Compound, System, Theory, "Ge···O distance in the TS, shorter of the two bonds that form [Å]", "Transition-state Ge-O distance, longer of the two bonds made [Å]", TS bond distance of the Ge–Ge bond cleaved in the reaction [Å], Oxygen–nitrogen separation in the transition state for the bond that breaks [Å], ν_imag(TS) (lower bound) [cm⁻¹]
Ge(110) with a monolayer of H (one on each outermost Ge atom), "etch step (*Ge)(*GeH)2GeH + N2O(g) → (*GeH)2GeH-O-*Ge + N2(g) (N2O inserting O into the Ge-Ge back bond), in-plane cell area of 1.36 nm²", r2SCAN+rVV10, 2.05, 2.72, 2.72, 1.33, 575